First-principles data

## rhombohedral Hf2 N5 Ta1 Ti2 (R3m, rhombohedral)
TPSS results
remark: doubtful: it includes the strain energy of another functional's geometry
enthalpy of formation: -1.64 eV per atom

## trigonal Mo1 N2 W1 (P3m1, trigonal)
PET-OMat-S (machine-learned potential) results
enthalpy of formation: -0.22 eV per atom

## trigonal Hf3 S6 Se4 Ta2 (P3m1, trigonal)
DFT-r2SCAN results
remark: doubtful: it includes the strain energy of another functional's geometry
enthalpy of formation: -1.41 eV per atom

## Zn2LaTaN4 (I-4m2)
DFT-PBE results
remark: doubtful: it includes the strain energy of another functional's geometry
enthalpy of formation: -0.73 eV per atom

## monoclinic S5 Se3 Sn4 (Pm, monoclinic), Pm configuration, 50% heteroatomic pairs
r2SCAN+D3(BJ) results
enthalpy of formation: -0.52 eV per atom

## rhombohedral Hg1 Pb1 Te2 (R-3m, rhombohedral)
DFT-PBEsol results
enthalpy of formation: -0.18 eV per atom

## Rb2PbCdF6 (P4/mmm)
AM05 results
enthalpy of formation: -2.47 eV per atom

## tetragonal O6 Pb1 Sr2 Ti1 (I4/m, tetragonal)
SevenNet-0+D3(BJ) (machine-learned potential) results
enthalpy of formation: -2.53 eV per atom

## orthorhombic Al1 B7 N8 (Imm2, orthorhombic)
PET-OMAD-S (machine-learned potential) results
remark: doubtful: it includes the strain energy of another functional's geometry
enthalpy of formation: -1.05 eV per atom

## orthorhombic Nb1 O8 Ta2 V1 (Pmmm, orthorhombic)
DFT-r2SCAN results
remark: doubtful: it includes the strain energy of another functional's geometry
enthalpy of formation: -2.86 eV per atom

## orthorhombic Ge1 Ni1 Pd1 Si1 (Pmm2, orthorhombic)
AM05 results
remark: doubtful: it includes the strain energy of another functional's geometry
enthalpy of formation: -0.43 eV per atom

## GaGe2SbTe5 (P3m1)
DFT (LDA) results
remark: doubtful: it includes the strain energy of another functional's geometry
enthalpy of formation: -0.10 eV per atom

## tetragonal Au1 Cu2 (I4/mmm, tetragonal)
DFT-PBE results
remark: doubtful: it includes the strain energy of another functional's geometry
enthalpy of formation: 0.01 eV per atom

## hexagonal Mn1 Ni1 (P-6m2, hexagonal)
DFT-PBEsol results
remark: doubtful
enthalpy of formation: 0.04 eV per atom

## hexagonal K5 Na1 Te3 (P-62m, hexagonal)
DFT-PBE results
enthalpy of formation: -0.86 eV per atom

## hexagonal Ga1 In1 Lu2 O6 (P-6m2, hexagonal)
DFT-PBE results
enthalpy of formation: -2.64 eV per atom

## orthorhombic Al4 Au1 Pd1 (Cccm, orthorhombic)
DFT-PBEsol results
enthalpy of formation: -0.42 eV per atom

## rhombohedral Al1 O6 Ti3 (R3, rhombohedral)
DFT-PBE results
remark: doubtful: it includes the strain energy of another functional's geometry
enthalpy of formation: -2.99 eV per atom

## rhombohedral Al6 As7 Ga1 (R3m, rhombohedral)
DFT-r2SCAN results
remark: doubtful: it includes the strain energy of another functional's geometry
enthalpy of formation: -0.60 eV per atom

## orthorhombic P1 Sb1 Sn1 Zn1 (I2₁2₁2₁, orthorhombic)
DFT-PBE results
remark: doubtful: it includes the strain energy of another functional's geometry
enthalpy of formation: -0.08 eV per atom

## rhombohedral As1 Sb1 Se3 (R3m, rhombohedral)
PET-OMAD-S+D3(BJ) (machine-learned potential) results
enthalpy of formation: -0.18 eV per atom

## trigonal Al3 P2 Sb1 (P3m1, trigonal)
rSCAN results
remark: doubtful: it includes the strain energy of another functional's geometry
enthalpy of formation: -0.53 eV per atom

## L11 NiCu
DFT-PBE results
enthalpy of formation: 0.01 eV per atom

## Nb2SSe3 (P-6m2)
PBE+D3(BJ) results
enthalpy of formation: -0.92 eV per atom

## monoclinic In8 S3 Se5 (Cm, monoclinic)
r2SCAN+rVV10 results
remark: doubtful: it includes the strain energy of another functional's geometry
enthalpy of formation: -0.68 eV per atom

## monoclinic B6 N5 P1 (Cm, monoclinic)
DFT-PBEsol results
enthalpy of formation: -0.88 eV per atom

## orthorhombic Co1 Pt2 Si6 (Immm, orthorhombic)
DFT (LDA) results
enthalpy of formation: -0.56 eV per atom

## monoclinic C1 Si1 (C2, monoclinic)
RPBE results
remark: doubtful: it includes the strain energy of another functional's geometry
enthalpy of formation: 0.45 eV per atom
observed: C1 Si1 (cubic, F-43m): formation enthalpy = -65 kJ/mol

## monoclinic Ge3 Sn1 Te4 (Cm, monoclinic)
DFT-r2SCAN results
remark: doubtful: it includes the strain energy of another functional's geometry
enthalpy of formation: -0.07 eV per atom

## monoclinic Au1 Cl6 Li5 (C2/m, monoclinic)
DFT-PBE results
remark: doubtful: it includes the strain energy of another functional's geometry
enthalpy of formation: -1.50 eV per atom

## rhombohedral Co1 Fe1 O3 (R-3, rhombohedral)
DFT-r2SCAN results
remark: doubtful: it includes the strain energy of another functional's geometry
enthalpy of formation: -1.36 eV per atom

## trigonal C6 Si5 Sn1 (P3m1, trigonal)
DFT-PBE results
enthalpy of formation: 0.05 eV per atom